Calculated properties

Task: estimate the rev-vdW-DF2 result for the reaction Rh(C2H4)2(acac)* → Rh(C2H4)(acac)* + C2H4* on Rh(211) precovered with 11.2 H per nm² (1.78 nm² cell, acac: acetylacetonate) (remark: DFT didn't follow the whole path).
Answer: length of the breaking Rh-C bond in the transition state 2.13 Å, magnitude of the imaginary frequency at the transition state in the rigid-slab approximation 112 cm⁻¹, q_ads(TS), net Bader charge -0.05 e and E_ZPE(TS) − E_ZPE(IS) -0.04 eV